A substitutional mercury impurity at the boron site in GaB$_{2}$Al$_{3}$N$_{6}$ [P31m, trigonal] (25% Hg substitution) was studied in DFT-PBEsol, where its total magnetization of the cell equals 0.991 Bohr magnetons and its largest atomic spin magnetic moment equals 0.163 Bohr magnetons. Within SevenNet-0 (machine-learned potential), a substitutional indium impurity at the aluminum site (next to 8 Al, 2 Nb and 2 Ta) in Al$_{6}$NbTa [C2/m, monoclinic] (1 out of 36) is found to have an energy of substitution of 1.0 eV. The (010) surface of BaAu2PbO4 [C2/m] (3.8 Å film) was studied in revPBE, where its ionization potential (IP) equals 5.0 eV. the Li$_{3}$PS$_{2}$Se$_{2}$(100) surface [P$\bar{4}$2$_{1}$m, tetragonal] (d$_{slab}$ = 12.3 Å) was studied in DFT-PBE, where its ⟨d$_{NN}$⟩ equals 2.266 Å, its extent of the slab's atomic coordinates along the surface normal equals 11.82 Å and its smallest interatomic separation equals 2.043 Å. A substitutional bismuth impurity at the tin site in SnGeBr$_{2}$I$_{2}$ [P2/m, monoclinic] (1 out of 4) was studied in rVV10, where its energy of substitution equals 1.3 eV. Within MACE-MPA-0 (machine-learned potential), neutral lithium in an interstitial position in rocksalt magnesium monoxide (54-atom host supercell, O-rich regime) (remark: doubtful: it includes the strain energy of another functional's geometry) is found to have a defect formation energy of 3.3 eV. SnGe [R$\bar{3}$m, rhombohedral] was studied in DFT-PBE, where its lattice parameter a equals 4.390 Å, its lattice constant c equals 21.50 Å, its density ρ equals 5.311 g cm⁻³, its ⟨d$_{NN}$⟩ equals 2.595 Å and its shortest distance between non-H atoms equals 2.500 Å. Within DFT-PBE, neutral fluorine in an interstitial position in MnCa$_{6}$N$_{5}$ [P6$_{3}$/mcm, hexagonal] (24-atom supercell) is found to have a total magnetization of the cell of 3 Bohr magnetons and a largest atomic spin magnetic moment of 1.672 Bohr magnetons. The (11-20) surface of CdZnS2 [P3m1] (7.9 Å film) was studied in PBE+D3 (remark: doubtful: it includes the strain energy of another functional's geometry), where its surface energy per unit area equals 0.5 J/m^2. Within DFT-r2SCAN, a neutral vacancy on the indium sublattice in a sheet of InSbSe$_{3}$ (35-atom supercell) is found to have a calculated largest spacing between adjacent energy levels near the Fermi level of 1.107 eV and a calculated energy of the lowest unoccupied state relative to the highest occupied state of 0.000 eV. Within DFT-PBE, Al$_{3}$CuLa [I4mm, tetragonal] is found to have a lattice parameter a of 4.304 Å, a lattice constant c of 10.69 Å, a density ρ of 4.753 g cm⁻³, a ⟨d$_{NN}$⟩ of 2.609 Å and a smallest interatomic separation of 2.436 Å. Within DFT-r2SCAN, the cubic aluminium nitride(110) surface [F$\bar{4}$3m, cubic] (d$_{slab}$ = 10.8 Å) (remark: doubtful: it includes the strain energy of another functional's geometry) is found to have a surface energy per unit area of 2.5 J/m^2. A substitutional aluminum impurity at the lead site in antifluorite dimagnesium plumbide (12.5% Al substitution) was studied in DFT-r2SCAN, where its lattice parameter a equals 6.800 Å, its average distance from the dopant site to its 8 nearest neighbors equals 2.846 Å and its lattice volume change on a per-atom basis equals -1.001 %. A substitutional chlorine impurity at the selenium site (site 1 of 3) in Mg$_{6}$S$_{2}$Se$_{3}$Te [P3m1, trigonal] (1 out of 12) was studied in DFT-r2SCAN (remark: doubtful: the moment doesn't fit the electron count, so bands are partly filled on this k-mesh), where its total magnetization of the cell equals 0.556 Bohr magnetons and its largest atomic spin magnetic moment equals 0.018 Bohr magnetons. the Os$_{2}$LuSi$_{2}$(100) surface [I4/mmm, tetragonal] (d$_{slab}$ = 8.2 Å) was studied in DFT-r2SCAN, where its D(E) averaged from about 0.2 eV below to about 0.2 eV above E$_{F}$ equals 0.799 states/eV per atom. GaIn$_{5}$SbAs$_{5}$ [Cm, monoclinic] was studied in r2SCANh (remark: doubtful: it includes the strain energy of another functional's geometry), where its mixing energy relative to In$_{5}$GaAs$_{6}$ and In$_{5}$GaSb$_{6}$ in the Cm structure equals 11.93 meV/atom.